According to r2SCAN+rVV10 with HSE06 band edges, Ni3S2(01-12) (R32)/AlAs(110) (F-43m) (remark: this method failed a lab check: a barrier's change between two metals on one substrate) has an n-type barrier height of 1.14 eV and a p-type barrier height of 0.841 eV. In experiments on Au on GaSb, the Schottky barrier for electrons is 0.61 eV (300 K, vacuum cleaved, C-V) and the Schottky barrier for holes is 0.1 eV. According to r2SCAN with HSE06 band edges, the Au/GaSb(001) contact (remark: this method failed a lab check: a barrier's change between two contacts on one III–V crystal; this method failed a lab check: a barrier's change between two nitrides or other such compounds on Si or Ge) has an n-type barrier height of 0.437 eV and a p-type barrier height of 0.100 eV. According to r2SCAN+rVV10 with HSE06 band edges, a Cu(110) contact to single-layer ZrS2 (remark: this method failed a lab check: a barrier's change between two contacts, against spectra) has an n-type barrier height of 0.334 eV and a p-type barrier height of 1.65 eV. According to r2SCAN+rVV10 with HSE06 band edges, Cu(100) (Fm-3m)/MgTe(11-20) (P6_3mc), coincidence cell 2 (remark: this method failed a lab check: a barrier's change between two metals on one substrate) has an n-type barrier height of 1.20 eV and a p-type barrier height of 1.92 eV. According to r2SCAN with HSE06 band edges, the ZrB2/CdS(10-10) contact (remark: this method failed a lab check: a barrier's change between two contacts on one III–V crystal; this method failed a lab check: a barrier's change between two nitrides or other such compounds on Si or Ge) has an n-type barrier height of 0.592 eV and a p-type barrier height of 1.57 eV. According to r2SCAN+rVV10 with HSE06 band edges, Au(100) (Fm-3m)/SiB3(010) (Imma) (remark: this method failed a lab check: a barrier's change between two metals on one substrate) has an n-type barrier height of 0.975 eV and a p-type barrier height of 1.21 eV. At the r2SCAN+rVV10 with HSE06 band edges level, Pm-3m YbPd(110) on F-43m CdSe(110) (remark: this method failed a lab check: a barrier's change between two metals on one substrate) shows an n-type barrier height of -0.233 eV and a p-type barrier height of 1.62 eV. According to r2SCAN+rVV10 with HSE06 band edges, GdSb(100) (Fm-3m)/SrMg2N2(0001) (P-3m1), coincidence cell 3 (remark: this method failed a lab check: a barrier's change between two metals on one substrate; 4f levels left out) has an n-type barrier height of 1.48 eV and a p-type barrier height of 1.47 eV. According to r2SCAN+rVV10 with HSE06 band edges, Sb(0001) (R-3m)/RbLaS2(0001) (R-3m) (remark: this method failed a lab check: a barrier's change between two metals on one substrate) has an n-type barrier height of 3.06 eV and a p-type barrier height of 0.368 eV. At the r2SCAN+rVV10 with HSE06 band edges level, monolayer ZrS2 on RuAl(110) (remark: the sheet didn't stay whole; this method failed a lab check: a barrier's change between two contacts, against spectra) shows an n-type barrier height of 0.595 eV and a p-type barrier height of 1.39 eV. According to r2SCAN with HSE06 band edges, the AuAl2/InAlAs2(001) contact (remark: this method failed a lab check: a barrier's change between two contacts on one III–V crystal; this method failed a lab check: a barrier's change between two nitrides or other such compounds on Si or Ge) has an n-type barrier height of 0.635 eV and a p-type barrier height of 0.725 eV. According to r2SCAN+rVV10 with HSE06 band edges, Ni3Sn4(001) (C2/m)/ZrO2(100) (P4_2/nmc) (remark: this method failed a lab check: a barrier's change between two metals on one substrate) has an n-type barrier height of 1.75 eV and a p-type barrier height of 3.94 eV. According to r2SCAN with HSE06 band edges, the Pd/In2AsP(110) contact (remark: this method failed a lab check: a barrier's change between two contacts on one III–V crystal; this method failed a lab check: a barrier's change between two nitrides or other such compounds on Si or Ge) has an n-type barrier height of -0.0450 eV and a p-type barrier height of 0.796 eV. According to r2SCAN+rVV10 with HSE06 band edges, the Os(0001)–Hf-ended SrHfO3(101) interface has an n-type barrier height of 2.79 eV. According to r2SCAN+rVV10 with HSE06 band edges, a W(111) contact to single-layer α-In2Se3 (octahedral In down) (remark: the sheet didn't stay whole; this method failed a lab check: a barrier's change between two contacts, against spectra) has an n-type barrier height of -0.233 eV and a p-type barrier height of 1.77 eV. According to r2SCAN+rVV10 with HSE06 band edges, Ru(0001) on HfO2(110) (polar orthorhombic hafnia structure) has an n-type barrier height of 2.91 eV. At the r2SCAN+rVV10 with HSE06 band edges level, a NbN(100) contact to single-layer HfS2 (remark: this method failed a lab check: a barrier's change between two contacts, against spectra) shows an n-type barrier height of 0.251 eV and a p-type barrier height of 1.80 eV. At the r2SCAN with HSE06 band edges level, the ScGe/Ge(001) contact shows an n-type barrier height of 0.416 eV and a p-type barrier height of 0.237 eV. At the r2SCAN+rVV10 with HSE06 band edges level, WC(10-10) (P-6m2)/SrZn2P2(0001) (P-3m1), coincidence cell 2 (remark: this method failed a lab check: a barrier's change between two metals on one substrate) shows an n-type barrier height of 1.23 eV and a p-type barrier height of 0.212 eV. According to r2SCAN+rVV10 with HSE06 band edges, CoSi2(110) (Fm-3m)/HfZrO4(001) (P-1) [baddeleyite (001)] (remark: this method failed a lab check: a barrier's change between two metals on one substrate) has an n-type barrier height of 1.80 eV and a p-type barrier height of 3.56 eV. At the r2SCAN+rVV10 with HSE06 band edges level, I4/mmm VNi3(101) on I41/a BaWO4(001), fit 3 (remark: this method failed a lab check: a barrier's change between two metals on one substrate) shows an n-type barrier height of 1.47 eV and a p-type barrier height of 4.75 eV. At the r2SCAN+rVV10 with HSE06 band edges level, an Au(100) contact to single-layer PtSe2 (remark: this method failed a lab check: a barrier's change between two contacts, against spectra) shows an n-type barrier height of 0.890 eV and a p-type barrier height of 0.851 eV. According to r2SCAN+rVV10 with HSE06 band edges, WC(10-11) (P-6m2)/Cu2SiSe3(010) (Cc) (remark: this method failed a lab check: a barrier's change between two metals on one substrate) has an n-type barrier height of 0.802 eV and a p-type barrier height of 0.611 eV. At the r2SCAN+rVV10 with HSE06 band edges level, NbPd3(112) (I4/mmm)/ScAlN2(010) (Pmc2_1) [wurtzite (10-10)] (remark: this method failed a lab check: a barrier's change between two metals on one substrate) shows an n-type barrier height of 1.85 eV and a p-type barrier height of 2.36 eV.